DFT results

At the PBEsol on HSE06 geometries level, B on Si's site in 4H-SiC [P63mc] (4H polytype, charge 0, spin 1/2, on the hexagonal site of Si, about Cs symmetry) shows a net spin on all the B atoms of 0.02 electrons, a net spin on all the C atoms of 0.89 electrons and a net spin on all the Si atoms of 0.09 electrons.
According to HSE06, B on Si's site next to interstitial Cr in diamond cubic Si [Fd-3m] (charge 0, spin 5/2, about C3v symmetry) has a net spin on all the B atoms of 0.07 electrons, a net spin on all the Cr atoms of 3.85 electrons and a net spin on all the Si atoms of 1.09 electrons.